Simulation summary

## GeS2 (space group I-42d), +3% biaxial strain in the (001) plane
HSE results
calculated smallest direct gap: 3.861 eV
energy relative to the unstrained cell: 2.760 meV/atom
mean in-plane stress, positive in tension: 0.603 GPa

## PbZn3Hg2S5Se (space group Cm)
r²SCAN results
lowest optical phonon at the zone centre (negative if imaginary): 13.75 cm⁻¹

## MgCuP (space group P63mc)
OFR2 results
mean electron mass: 0.35 m_e

## SrVF6 (space group R-3m)
r2SCANh results
largest spin moment on one atom: 0.843 μB

## InCu (space group P6_3/mmc)
r²SCAN results
remark: without LO-TO splitting
top optical phonon: 246 cm-1

## MoIr2Cu (space group P4/mmm)
LDA results
energy of formation: -0.11 eV/atom

## alpha-SnS (space group Pnma), +3% biaxial strain in the (100) plane
r²SCAN results
longest distance from Sn to its first shell of neighbours: 2.662 Å
strain normal to the (100) plane: -2.268 %

## Zr2MgIn (space group Pmmm)
HSE results
density of states within about 0.2 eV of the Fermi level: 0.558 states/eV per atom
mean Fermi velocity: 4.210 10⁵ m/s
shear modulus (Hill average): 42.91 GPa
Young's modulus (Hill average): 110.5 GPa
Poisson's ratio (Hill average): 0.288
longitudinal speed of sound in a polycrystal: 4.852 km/s